DFT results

[PBEsol at r²SCAN's lattice] beta-Ga2O3, Be_Ga-Ca_Ga complex, net charge -1, Ga site (CN = 4) + Ga site (CN = 6), symmetry C1: mean distance from Be to 4 O neighbours (for the defect's Be) = 1.664 Å